DFT results

r²SCAN on HSE06 geometries gives a Fe interstitial defect in cubic GaAs (charge +1, spin 3/2, about C3v symmetry, nucleus: As with 4 Ga at 2.39 to 2.46 Å, 5.01 Å from the atom with the most spin) (remark: the isotropic part lacks core polarization; in a test radical the isotropic part was over 25% off the all-electron value) an A_iso(⁷⁵As) of 5.96 MHz and an axial component T of the As-75 hyperfine tensor (A∥ = a_iso + 2T) of 1.22 MHz.